DFT results

HfNi₅Sc₄ in P4/mmm | DFT (r2SCAN) | NN Hf–Ni separation: 2.67 Å | NN Sc–Ni separation: 2.71 Å
LaMnO₄ in I4₁/amd | r2SCAN+U | electric field gradient Vzz at La: -4.15 ×10²¹ V/m² | electric field gradient asymmetry η at the lanthanum nucleus: 0.00 | unsigned quadrupole coupling constant (QCC) of La: 20.7 MHz | maximum lanthanum nuclear quadrupole resonance (NQR) frequency: 4.43 MHz | electric field gradient Vzz at Mn: -4.51 ×10²¹ V/m² | electric field gradient asymmetry η at the manganese nucleus: 0.00
Ti5Ga2Sn in I4/mcm | DFT (r2SCAN) | net spin moment μS from a spin-orbit calculation: 4.48 μB per formula unit
V3Mo2Cr in Cmmm | DFT (r2SCAN) | NN V–Cr separation: 2.51 Å | NN V–Mo separation: 2.54 Å | minimum Mo–Mo interatomic distance: 2.65 Å
B₂InZr₂ in Cmmm | DFT (r2SCAN) | real part of the dielectric constant at a wavelength of 633 nm: 9.8 | optical dielectric constant (imaginary part, 633 nm): 24
F₄MgMn in Cmmm | r2SCAN+U | computed direct band gap: 3.93 eV
FePt₅Rh₂ in Fmmm | DFT (r2SCAN) | enthalpy of formation: -0.13 eV atom⁻¹
CaPRhSr in Amm2 | DFT (r2SCAN) | Rh 4d electron count per atom (filled states): 8.9 | DOS-weighted average of E − EF over occupied Rh 4d states: -2.23 eV | P 3p electron count per atom (filled states): 4.4 | DOS-weighted average of E − EF over occupied P 3p states: -3.32 eV
GaPd₂SnSr in P4/nmm | DFT (r2SCAN) | bandgap calculated with spin–orbit coupling (SOC): 0.00 eV
Au₂CuMg₈ in Immm | DFT (r2SCAN) | Drude plasma frequency: 5.94 eV | √⟨v_F²⟩: 9.16 ×10⁵ m/s | ρ0λ product: 13.6 ×10⁻¹⁶ Ω m² | minimum plasma energy ħω_p: 5.57 eV | ωp,max: 6.47 eV | best-axis ρλ: 12.0 ×10⁻¹⁶ Ω m²
CsEuMnO₃ in Cmcm | r2SCAN+U shifted to the HSE06 gap | direct optical absorption onset E_onset at 10 μm⁻¹: 1.67 eV | ideal solar cell efficiency for a 0.5 μm thick absorber with direct absorption only: 26.3 %
HoRb₂Se₄Sm in P2/m | r2SCAN+rVV10 shifted to the HSE06 gap (remark: 4f levels left out) | computed absorption threshold measured from the band-gap energy: 0.67 eV | direct optical absorption onset E_onset at 10 μm⁻¹: 3.46 eV | direct absorption coefficient at 589 nm: 0.00 per μm | ideal solar cell efficiency for a 0.5 μm thick absorber with direct absorption only: 2.2 %
Al₆Au₃La₂ in P6̄2m | DFT (r2SCAN) | cell volume per atom: 21.1 A^3/atom
Ba2MgGa2P4 in C2/m | DFT (r2SCAN) | ΔE(VB1–VB2): 0.84 eV
Al₅Co₆Ti in Cmmm | DFT (r2SCAN) | mean net atomic charge of Ti from Bader analysis: 1.38 e | mean net atomic charge of Co from Bader analysis: -1.84 e | mean net atomic charge of Al from Bader analysis: 1.93 e
GaN₂SnZr₄ in P6̄m2 | DFT (r2SCAN) | cell volume per atom: 16.7 A^3/atom